Calculated properties

Calculations on the gas-phase dissociative electron attachment e⁻ + InF3(NHMe2) → InF2(NHMe2)⁻ + F with PBE0-D3(BJ)//ωB97X-D3(BJ) (remark: not checked against measurements) yield a thermochemical threshold at 0 K of 2.31 eV.
Calculations on a substitutional Re impurity at the Hf site (ReHf) in ferroelectric orthorhombic hafnia with DD-RSH-CAM yield a Re–O nearest-neighbour bond length for charge +3 of 1.74 angstrom, a distance of the Re atom from the lattice site, charge +3 of 0.07 angstrom, a Re–O nearest-neighbour bond length for charge +2 of 1.81 angstrom, a distance of the Re atom from the lattice site, charge +2 of 0.04 angstrom, a Re–O nearest-neighbour bond length for charge +1 of 1.95 angstrom and a distance of the Re atom from the lattice site, charge +1 of 0.05 angstrom.
With r2SCAN on r2SCAN+rVV10 geometries, we obtain for one Ne atom in a-C:H network whose H atomic fraction is 36% (represented by C$_{96}$H$_{54}$) (remark: not checked against measurements; the glass is a bond-switching model) an energy barrier for permeation from the gas phase to the highest saddle point on the most favourable path through the glass, median across 5 simulation cells of 0.89 eV and an activation energy for diffusion, from the most stable site to the top of the easiest path through the glass (median of 5 cells) of 0.85 eV.
Calculations on Si–C bond cleavage in the SiC or SiCO cluster model Si(CH$_2$SiH$_3$)(OH)$_2$-CH$_2$SiH$_3$ by OH⁻ in aqueous solution (1 M etchant, 3 more waters treated explicitly, associative channel) with DLPNO-CCSD(T)/CBS//B3LYP-D4 plus ωB97M-V/SMD solvation (remark: this method missed its lab check) yield a relative Gibbs energy of the pre-reactive complex (25 °C, separated reactants as zero) of -9.1 kJ mol⁻¹, a ΔG of TS1 for Si-O bond formation at 25 °C with respect to the separate reactants of 58.6 kJ mol⁻¹, a G(adduct intermediate) − G(separated reactants) at 25 °C of 41.1 kJ mol⁻¹, a ΔG of TS2 vs. separated reactants (Si–C cleavage + H transfer, 25 °C) of 104.1 kJ mol⁻¹ and a G(product complex) − G(separated reactants) at 25 °C of -87.2 kJ mol⁻¹.